Within HSE06, an interface-adjacent O vacancy for o-HfO₂(100) on a-Al₂O₃ (in orthorhombic HfO₂, 0.8 Å from interface 1, at a mixed 1Al/2Hf coordinated site) (remark: one site in one model; this method missed its lab check) is found to have an isotropic hyperfine coupling constant A_iso of the 177Hf nucleus with the most spin density, charge state +1 of 141.3 MHz. Within HSE06, oxygen vacancy (V_O) in the vicinity of the HfO₂/GaN(0001) interface (Ga-face (0001) GaN/a-HfO₂ interface 1, site 3.0 Å into the HfO₂, bonded to 3 Hf) (remark: one site in one model; the defect moves or rebonds away from this site; this method missed its lab check) is found to have an isotropic hyperfine coupling constant A_iso of the 177Hf nucleus with the most spin density, charge state +1 of 17.1 MHz.